Calculated properties

formula & case & functional & remark & E$_{seg}$ of Ga from mid-film, negative = favorable [eV per Ga] \\
\hline
a free-standing (0001) film of 7 cation layers cut from wurtzite (P63mc) AlN & 2×2 cell, with 3 × (OH⁻ added on the positive face and H⁺ added on the negative face), doped with 1 Ga for Al per 33 Å² cell, dopants in the outermost cation layer at the polarization's positive face & r²SCAN on r²SCAN+rVV10 geometries & the same calculation in r2SCAN+rVV10 missed its lab check & 0.032 \\